First-principles data

With r²SCAN + SOC, we obtain for rhombohedral Na3Ag5Br8 (R-3m) a valence-band spin splitting of 0.00 meV, a spin-splitting coefficient αVB of 0.00 eV Å, a spin-orbit-induced spin splitting in the conduction band of 0.00 meV and a conduction-band spin-splitting coefficient α of 0.00 eV Å. With r²SCAN + SOC, we obtain for monoclinic IrCuCdH6 (C2) a valence-band spin splitting of 49 meV and a spin-orbit-induced spin splitting in the conduction band of 170 meV.